Computed values

1. CoRhTaZn(110) [F-43m], 4.2 Å slab: DFT (LDA) work function 4.68 eV